DFT results

With LAK on r2SCAN geometries, we obtain for a Ga atom (bonded to 4 O; to 5 O without the defect; 3.46 Å from the defect) at an O vacancy (charge 0; the missing O was bonded to 2 In and 1 Ga; nearest metals Ga at 1.5 Å, In at 1.7 Å, In at 2.7 Å, Ga at 3.1 Å and Ga at 3.2 Å) in amorphous In-Ga oxide (In:Ga = 1:1) (remark: such values missed their lab check; a learned potential made the glass) a ⁷¹Ga quadrupolar coupling constant C_Q of -16.5 MHz. With LAK on r2SCAN geometries, we obtain for a Ga atom (bonded to 4 O; 3.61 Å from the defect) at interstitial H (charge -1; as a hydroxyl; nearest metals Zn at 2.4 Å, Zn at 2.6 Å, In at 2.8 Å, Zn at 3.2 Å and In at 3.3 Å) in amorphous InGaZnO4 of low density (5.53 g/cm³) (remark: such values missed their lab check; a learned potential made the glass; metals trap two of the electrons, and in HSE06 such forms are almost never as stable as charge +1) a ⁷¹Ga quadrupolar coupling constant C_Q of -24.0 MHz. Calculations on a Ga atom (bonded to 4 O; 3.26 Å from the defect) at interstitial H (charge +1; as a hydroxyl; nearest metals Ga at 2.3 Å, Ga at 2.5 Å, Ga at 2.5 Å, In at 2.6 Å and Zn at 3.0 Å) in a-InGaZnO (In:Ga:Zn = 2:2:1) with HSE06 on r2SCAN geometries (remark: such values missed their lab check; a learned potential made the glass) yield a ⁷¹Ga quadrupolar coupling constant C_Q of 26.8 MHz. Calculations on a Ga atom (bonded to 4 O; 2.76 Å from the defect) at an O vacancy (charge 0; the missing O was bonded to 2 Ga and 1 Zn; nearest metals Ga at 1.4 Å, Ga at 1.5 Å, Zn at 2.1 Å, Ga at 2.8 Å and Ga at 3.7 Å) in a-InGaZnO (In:Ga:Zn = 2:1:1) with HSE06 on r2SCAN geometries (remark: such values missed their lab check; a learned potential made the glass) yield a ⁷¹Ga quadrupolar coupling constant C_Q of 16.1 MHz. Calculations on a Ga atom (bonded to 4 O; 3.75 Å from the defect) at an O vacancy (charge 0; the missing O was bonded to 1 In, 1 Ga and 1 Zn; nearest metals In at 1.9 Å, Zn at 2.0 Å, Ga at 2.0 Å, Zn at 3.2 Å and Zn at 3.3 Å) in a-InGaZnO (In:Ga:Zn = 1:1:4) with r²SCAN (remark: such values missed their lab check; a learned potential made the glass; it may ionize in a larger cell) yield a ⁷¹Ga quadrupolar coupling constant C_Q of -14.6 MHz and an EFG asymmetry parameter η of 0.81. Calculations on a Ga atom (bonded to 4 O; 3.74 Å from the defect) at interstitial H (charge +1; as a hydroxyl; nearest metals Zn at 2.3 Å, In at 2.6 Å, Ga at 2.7 Å, In at 2.7 Å and In at 2.9 Å) in amorphous In-Ga-Zn oxide (In:Ga:Zn = 4:1:1) with HSE06 on r2SCAN geometries (remark: such values missed their lab check; a learned potential made the glass; includes a lasting rearrangement of the glass) yield a ⁷¹Ga quadrupolar coupling constant C_Q of -13.2 MHz. With HSE06 on r2SCAN geometries, we obtain for a Ga atom (bonded to 5 O; 2.33 Å from the defect) at an O vacancy holding one H (charge +1; as H on metal; the missing O was bonded to 3 Ga; nearest metals Ga at 1.9 Å, Ga at 2.2 Å, Ga at 2.3 Å, Ga at 3.3 Å and Ga at 3.7 Å) in amorphous-phase Ga₂O₃ (remark: such values missed their lab check; a learned potential made the glass; the sign means little, as η is near 1) a ⁷¹Ga quadrupolar coupling constant C_Q of 26.7 MHz. Calculations on a Ga atom (bonded to 4 O at 1.80 to 1.87 Å) (the 3rd highest in coupling of 3 such) in amorphous oxide of Ga and Zn in the atomic ratio 1:2 (defect-free quenched configuration #2) with r²SCAN (remark: such values missed their lab check; a learned potential made the glass) yield a ⁷¹Ga quadrupolar coupling constant C_Q of -17.5 MHz and an EFG asymmetry parameter η of 0.40. With r²SCAN, we obtain for a Ga atom (bonded to 4 O; 2.55 Å from the defect) (the lower in coupling of 2 such) at interstitial H (charge +1; as a hydroxyl; nearest metals Ga at 2.5 Å, Ga at 2.5 Å, In at 2.6 Å, Ga at 2.9 Å and Ga at 3.3 Å) in a-InGaZnO (In:Ga:Zn = 1:2:1) (remark: such values missed their lab check; a learned potential made the glass) a ⁷¹Ga quadrupolar coupling constant C_Q of -16.9 MHz and an EFG asymmetry parameter η of 0.28. Calculations on a Ga atom (bonded to 4 O at 1.79 to 1.87 Å) in amorphous In-Ga-Zn oxide (In:Ga:Zn = 1:3:2) (defect-free, quenched sample 2) with r²SCAN (remark: such values missed their lab check; a learned potential made the glass) yield a ⁷¹Ga quadrupolar coupling constant C_Q of 15.2 MHz and an EFG asymmetry parameter η of 0.31. With r²SCAN, we obtain for a Ga atom (bonded to 6 O at 1.91 to 2.10 Å) in a-InGaZnO (In:Ga:Zn = 1:3:6) (defect-free quenched configuration #3) (remark: such values missed their lab check; a learned potential made the glass) a ⁷¹Ga quadrupolar coupling constant C_Q of 6.7 MHz and an EFG asymmetry parameter η of 0.75. Calculations on a Ga atom (bonded to 4 O; to 5 O without the defect; 2.08 Å from the defect) at an O vacancy (charge +2; the missing O was bonded to 2 In, 1 Ga and 1 Zn; nearest metals Ga at 2.1 Å, Zn at 2.4 Å, In at 2.4 Å, In at 2.6 Å and Ga at 3.2 Å) in a-InGaZnO (In:Ga:Zn = 2:1:2) with LAK on r2SCAN geometries (remark: such values missed their lab check; a learned potential made the glass; the sign means little, as η is near 1) yield a ⁷¹Ga quadrupolar coupling constant C_Q of -21.4 MHz. With LAK on r2SCAN geometries, we obtain for a Ga atom (bonded to 5 O at 1.87 to 1.97 Å) in amorphous oxide of Ga and Zn in the atomic ratio 5:1 (defect-free quenched configuration #1) (remark: such values missed their lab check; a learned potential made the glass) a ⁷¹Ga quadrupolar coupling constant C_Q of -6.8 MHz. With HSE06 on r2SCAN geometries, we obtain for a Ga atom (bonded to 4 O and 1 H; to 4 O without the defect; 2.19 Å from the defect) at interstitial H (charge -1; as H on metal; nearest metals Ga at 1.6 Å, Ga at 2.2 Å, Ga at 3.2 Å, Ga at 3.3 Å and In at 3.4 Å) in a-InGaZnO (In:Ga:Zn = 1:4:1) (remark: such values missed their lab check; a learned potential made the glass; usually not the lowest form at this charge; includes a lasting rearrangement of the glass) a ⁷¹Ga quadrupolar coupling constant C_Q of -22.2 MHz. With r²SCAN, we obtain for a Ga atom (bonded to 4 O; 3.63 Å from the defect) at interstitial H (charge -1; as H on metal; nearest metals Zn at 1.6 Å, Zn at 1.9 Å, Zn at 2.8 Å, Zn at 3.0 Å and In at 3.1 Å) in amorphous In-Ga-Zn oxide (In:Ga:Zn = 2:1:3) (remark: such values missed their lab check; a learned potential made the glass; the structure isn't a minimum in HSE06; usually not the lowest form at this charge) a ⁷¹Ga quadrupolar coupling constant C_Q of 16.2 MHz and an EFG asymmetry parameter η of 0.51. With r²SCAN, we obtain for a Ga atom (bonded to 5 O; 2.83 Å from the defect) at an O vacancy holding one H (charge -1; as H on metal; the missing O was bonded to 2 Ga and 2 Zn; nearest metals Ga at 1.3 Å, Zn at 1.8 Å, Zn at 2.1 Å, Zn at 3.2 Å and Zn at 3.4 Å) in amorphous oxide of Ga and Zn in the atomic ratio 1:1 (remark: such values missed their lab check; a learned potential made the glass; metals trap two of the electrons, and in HSE06 such forms are almost never as stable as charge +1) a ⁷¹Ga quadrupolar coupling constant C_Q of -21.6 MHz and an EFG asymmetry parameter η of 0.30. Calculations on a Ga atom (bonded to 4 O; 3.79 Å from the defect) at an O vacancy holding one H (charge -1; as H on metal; the missing O was bonded to 3 In and 1 Ga; nearest metals Ga at 1.6 Å, In at 2.3 Å, In at 2.6 Å, In at 3.0 Å and In at 3.6 Å) in amorphous In-Ga oxide (In:Ga = 3:1) with HSE06 on r2SCAN geometries (remark: such values missed their lab check; a learned potential made the glass; it may ionize in a larger cell; metals trap two of the electrons, and in HSE06 such forms are almost never as stable as charge +1) yield a ⁷¹Ga quadrupolar coupling constant C_Q of -10.4 MHz. With HSE06 on r2SCAN geometries, we obtain for a Ga atom (bonded to 5 O at 1.82 to 2.03 Å) in amorphous oxide of In and Ga in the atomic ratio 1:2 (defect-free quenched configuration #1) (remark: such values missed their lab check; a learned potential made the glass) a ⁷¹Ga quadrupolar coupling constant C_Q of -37.0 MHz. Calculations on a Ga atom (bonded to 4 O at 1.80 to 1.88 Å) in a-InGaZnO (In:Ga:Zn = 2:3:1) (defect-free quenched configuration #2) with r²SCAN (remark: such values missed their lab check; a learned potential made the glass) yield a ⁷¹Ga quadrupolar coupling constant C_Q of -15.5 MHz and an EFG asymmetry parameter η of 0.63. Calculations on a Ga atom (bonded to 4 O at 1.84 to 1.90 Å) in a-InGaZnO (In:Ga:Zn = 3:1:1) (defect-free quenched configuration #4) with HSE06 on r2SCAN geometries (remark: such values missed their lab check; a learned potential made the glass) yield a ⁷¹Ga quadrupolar coupling constant C_Q of -15.4 MHz. With r²SCAN, we obtain for a Ga atom (bonded to 4 O at 1.81 to 1.89 Å) (the higher in coupling of 2 such) in a-InGaZnO (In:Ga:Zn = 1:1:2) (defect-free quenched configuration #1) (remark: such values missed their lab check; a learned potential made the glass) a ⁷¹Ga quadrupolar coupling constant C_Q of 21.3 MHz and an EFG asymmetry parameter η of 0.66. With r²SCAN, we obtain for a Ga atom (bonded to 4 O; 2.52 Å from the defect) at an O vacancy (charge +2; the missing O was bonded to 2 In, 1 Ga and 1 Zn; nearest metals Zn at 1.8 Å, Ga at 2.5 Å, In at 2.6 Å, In at 2.7 Å and Zn at 3.5 Å) in a-InGaZnO (In:Ga:Zn = 4:2:3) (remark: such values missed their lab check; a learned potential made the glass; the structure isn't a minimum in HSE06) a ⁷¹Ga quadrupolar coupling constant C_Q of 19.9 MHz and an EFG asymmetry parameter η of 0.20.